Computed values

| Formula | Space group | Case | Functional | Result |
|---|---|---|---|---|
| VMoO2F4 | I4/m, no. 87 | - | r2SCAN+rVV10 | largest atomic moment 1.23 μB; magnetisation 0.00 T; size of the spin polarisation at Fermi level 0.0 %; lead of parallel spins over the best other order -11 meV per magnetic atom |
| LiFeAlF6 | C2, no. 5 | - | r2SCAN+U | density 3.65 g/cm³; energy above competing phases 1 meV/atom |
| Co5H | P-1, no. 2 | transition: Curie | PBE force theorem, Monte Carlo | Curie temperature by the force theorem 1271 K |
| Ba2HfO4 | I4/mmm, no. 139 | - | HSE06 hybrid DFT | computed least direct gap 5.07 eV; density 7.36 g/cm³; energy above competing phases -11 meV/atom |
| VO2F (vanadium dioxyfluoride) | Pmn21, no. 31 | - | r2SCAN+U+rVV10 | volume 11.4 Å³ per atom |
| PdBr2 | R-3m | - | r2SCAN+rVV10 | largest atomic moment 1.12 μB; magnetisation 0.00 T; lead of parallel spins over the best other order -28 meV per magnetic atom |
| MnPtAu | Imm2, no. 44 | - | DFT (PBE) | net moment 0.00 μB per atom |
| VCl4 (vanadium tetrachloride) | P2/m, no. 10 | - | r2SCAN+rVV10 | density 2.77 g/cm³; energy above competing phases -16 meV/atom; cohesive energy 3.50 eV/atom |